Simulation summary

NaV4O8 [P-1], element: Na | r2SCAN+U | average binding energy per Na atom: 2.86 eV | average voltage for full Na extraction: 2.86 V | volume expansion on Na insertion, relative to the empty host: 0.4 % | energy above competing phases after complete Na removal: 54 meV/atom | max. strain at 100% Na removal: 1.7 %
Na$_{3}$V$_{5}$O$_{12}$ [P$\bar{1}$, no. 2], element: Na | r2SCAN+U | average binding energy per Na atom: 3.78 eV | average voltage for full Na extraction: 3.78 V | volume expansion on Na insertion, relative to the empty host: 5.6 % | energy above competing phases after complete Na removal: 99 meV/atom | max. strain at 100% Na removal: 2.5 %